DFT results

With r2SCAN ΔSCF on r2SCAN+rVV10 geometries, we obtain for a C atom (in C13H17HfO; bonded to 3 C and Hf) of the adsorbed product of the step O-H* + Hf(MeCp)2Me(OMe) → O-Hf(MeCp)2(OMe)* + CH4 on surface-hydroxylated (0001) α-Al2O3 (areal density of bridging OH = 15.3 nm⁻²) (adsorbed at an areal density of 0.73/nm²) (remark: its lab check passed, but had no case like this; the product may have lower forms) a core-level C 1s binding energy (from the vacuum level of the adsorbate-free surface, calibrated to one measured line) of 288.56 eV.

Calculations on a C atom (in C10H25HfN2O; bonded to O and 3 C) of the adsorbed product of the step O-Hf(NEtMe)3* + tBuOH → O-Hf(NEtMe)2(OtBu)* + HNEtMe (earlier: Hf(NEtMe)4 binds at O-H and loses NEtMe as HNEtMe) on α-cristobalite SiO2(101) with 4.9 single silanols per nm² (coverage 0.61 per nm²) with r2SCAN ΔSCF on r2SCAN+rVV10 geometries (remark: its lab check passed, but had no case like this; the product may have lower forms) yield a core-level C 1s binding energy (from the vacuum level of the adsorbate-free surface, calibrated to one measured line) of 291.78 eV.

With r2SCAN ΔSCF on r2SCAN+rVV10 geometries, we obtain for a C atom (bonded to 3 C and Pt) of intact adsorbed Pt(MeCp)Me3 on clean Ru(0001) (adsorbed at an areal density of 0.99/nm²) (remark: its lab check passed, but had no case like this; partly dissociated, with a bond stretched by over 18%; at best metastable, as a reacted form is lower) a core-level C 1s binding energy (from the Fermi level, calibrated to one measured line) of 284.46 eV.

Calculations on a C atom (bonded to 3 H and O) of intact adsorbed SiMe3(OMe) on clean Mo(110) (adsorbed at an areal density of 0.89/nm²) with r2SCAN ΔSCF on r2SCAN+rVV10 geometries (remark: its lab check passed, but had no case like this) yield a core-level C 1s binding energy (from the Fermi level, calibrated to one measured line) of 286.57 eV.

With r2SCAN ΔSCF on r2SCAN+rVV10 geometries, we obtain for a C atom (bonded to 3 H and N; one of 4 alike) of intact adsorbed Hf(NEtMe)4 on bare, unpassivated (-111) surface of the monoclinic polymorph of HfO2 (adsorbed at an areal density of 0.76/nm²) (remark: its lab check passed, but had no case like this) a core-level C 1s binding energy (from the vacuum level of the adsorbate-free surface, calibrated to one measured line) of 290.09 eV.